Q: What does r2SCAN+rVV10 give for rhombohedral ordered Mg$_{0.2}$Cd$_{0.8}$S [R3m]?
A: The energy separation between the two highest valence bands is 0.00 eV.

Task: estimate the r2SCAN result for tetragonal LiNa$_5$O$_2$Se [P4/mmm].
Answer: energy separation between the two highest valence bands 0.00 eV

Task: estimate the r2SCAN+rVV10 result for CsAlSbH [R3m].
Answer: energy separation between the two highest valence bands 0.00 eV

Q: What does r2SCAN+rVV10 give for orthorhombic PbK$_2$I$_4$ [Cmmm]?
A: The energy separation between the two highest valence bands is 0.42 eV.